When thermal ALD of Ru on Ru(10-15) from Ru(PhEt)(chd), then O2 (doses: 10 Pa for 2 s then 100 Pa for 10 s, with 5 s purges, PhEt: ethylbenzene, chd: 1,3-cyclohexadiene) is calculated with a mean-field microkinetic model on r2SCAN+rVV10//rev-vdW-DF2 (worse than guessing on published processes) (remark: this model missed its lab check; every site acts as a step edge in the model; the precursor already loosens a ligand as it lands; the model has no sink for the precursor's carbon, so any that stays limits growth; saturation is unsure, as dense layers rebuild the surface; unlimited, CVD-like growth from an endless supply of gas), the net per-cycle Ru growth at 400 °C is 87 atoms/nm².
We ran HSE06 on the Al-In pair (Al_Sn–In_Sn) in rutile tin(IV) oxide (P42/mnm) (charge -1, spin 1/2, about Cs symmetry, nucleus: O with 1 Al at 1.95 Å and 2 Sn at 2.05 to 2.06 Å, 2.68 Å from the atom with the most spin, mean of 2 alike) and found that its principal component of A(¹⁷O) with the smallest absolute value is 1.00 MHz, its ¹⁷O A-tensor eigenvalue of intermediate magnitude is 1.14 MHz, its largest-magnitude principal value of the ¹⁷O hyperfine tensor is -13.9 MHz and its core spin-polarisation contribution to A_iso(¹⁷O) is 3.98 MHz.
We ran r2SCAN-D4//ωB97X-D3(BJ) on the gas-phase protolysis Ti(CH3)2Cp2 + N2H4 → Ti(NH2NH)(CH3)2Cp + CpH (remark: the same calculation in ωB97M-V missed its lab check on activation energies) and found that its enthalpy of the singlet transition state relative to the separated reactants at 298 K is 58.3 kJ/mol.
We ran r2SCAN on an O atom (bonded to 3 Ga; 3.05 Å from the defect) at an O vacancy holding one H (charge +1; as H on metal; the missing O was bonded to 1 In and 2 Ga; nearest metals Ga at 1.7 Å, In at 2.1 Å, Ga at 2.3 Å, Ga at 3.2 Å and Ga at 3.4 Å) in amorphous In-Ga oxide (In:Ga = 1:5) (remark: not checked against measurements; a learned potential made the glass; without the cell's charged background, about 0.2 eV higher per unit of positive charge; with the core hole its sign may differ) and found that its ΔE_B(O 1s, initial state) with respect to the pristine-film O average is 0.47 eV and its initial-state O 1s core-level binding energy shift relative to the same atom in the defect-free structure is 0.31 eV.
We ran transition-state theory with Eckart tunneling on PW6B95-D3(BJ)//ωB97X-D3(BJ) on the gas-phase protolysis Hf(N(CH3)2)4 + (CH3)2NNH2 → Hf(CH3N(CH3)NH)(N(CH3)2)3 + HN(CH3)2 (remark: the same calculation in ωB97M-V missed its lab check on rates; overstated, as the saddle lies below the reactants) and found that its log10 rate constant (cm3 molecule-1 s-1, 100 °C, high-P limit) is -14.9, its log10 rate constant (cm3 molecule-1 s-1, 200 °C, high-P limit) is -15.2, its log10 rate constant (cm3 molecule-1 s-1, 300 °C, high-P limit) is -15.4 and its log10 rate constant (cm3 molecule-1 s-1, 400 °C, high-P limit) is -15.4.
We ran DD-PBE0 on HSE06 geometries on K on Al's site in wurtzite AlN (P63mc) (charge -1, spin 1/2, about Cs symmetry, nucleus: K with 5 N at 2.29 to 3.10 Å, part of the defect, 2.29 Å from the atom with the most spin) (remark: the isotropic part lacks core polarization) and found that its isotropic ³⁹K hyperfine coupling a is 13.5 MHz and its b for ³⁹K (A∥ = a + 2b) is 7.48 MHz.
We ran RPBE on rescaled rev-vdW-DF2 geometries on outward diffusion of N at the Ni/Si-terminated NiSi(010) surface (axes b < a < c, the most weakly bound atom of an adsorbed layer of 10.4 N atoms/nm² (6 per cell), with the others left on the surface, from its most stable site up to 2.15 Å deep to that on the surface) (remark: not checked against measurements; a host atom moved far off its site; metastable, as a structure with a displaced host atom lies lower; a lower route may have been missed; a lower minimum on the inner side makes the barrier from there higher; the saddle leads to a state with a displaced host atom) and found that its overall activation barrier E_a (not ZPE-corrected) is 0.57 eV.
When the reaction O-SiH2I* + OH → O-SiHI* + H2O (hydrogen abstraction by a radical; following O-H* + SiH2I2 → O-SiH2I* + HI; the grafted Si is bonded to one O of the surface) on α-cristobalite SiO2(101) slab with 4.9 single Si–OH groups per square nanometer of surface (simulation box cross-sectional area: 1.63 nm2) is calculated with rev-vdW-DF2//r2SCAN+rVV10 (remark: not checked against measurements; a lower path may exist; depends by tenths of an eV on whether the radical is hydrogen-bonded; depends on whether the radical takes a hydrogen bond; the saddle may be that of another motion), the ΔE‡ relative to the adsorbed reactants is 0.21 eV, the transition state energy E_TS referenced to the non-interacting reactants is -0.26 eV, the reverse barrier from the adsorbed products is 1.77 eV and the effective barrier with desorption included (largest climb from any state to a later one along the reaction path) is 0.51 eV.
When one N atom on free-standing monolayer 1H-WS2 with two S vacancies, one in each face and as close as they can be (at the transition state for passing through) is calculated with rev-vdW-DF2 on r2SCAN+rVV10 geometries (remark: bonds of the sheet break open), the net magnetic moment is 1 μB.
When Re diffusion via vacancies in molybdenum monophosphide (P-6m2) (substituting for Mo, as a complex with a vacant Mo site) is calculated with PBEsol on r2SCAN geometries (remark: the same calculation in r2SCAN missed its lab check), the E_a for diffusion at constant c_v is 3.99 eV.
We ran r2SCAN-D4//rev-vdW-DF2 on solid Sr(C13H22N)2 (C13H22N has SMILES Cc1c(C)c(CCN(C)C)[c-](C)c1C) (molecular crystal, R-3c symmetry, primitive-cell Z = 6, hypothetical structure with the Ba analogue as template) (remark: the same calculation in rev-vdW-DF2 missed its lab check on differences between like compounds) and found that its magnitude of the static lattice energy (vibrations neglected) is 141.1 kJ/mol, its ΔH_subl at 298 K (est., static energy less 2RT) is 136.2 kJ/mol and its D4 contribution to ΔE_sub (static) is 88.2 kJ/mol.
We ran ωB97M-V//r2SCAN+rVV10 on SiH(NMe2)3 adsorbed on bare monoclinic HfO2(001) (coverage 0.95 per nm², reacted: split into SiC4H13N2 (on Hf and O) and C2H6N (on Hf), 1 Si-N bond opened) (remark: not checked against measurements; the surface is metastable, as it has a lower form; other products may be lower) and found that its E_ads for reactive adsorption from the gas phase (negative if exothermic) is -3.67 eV.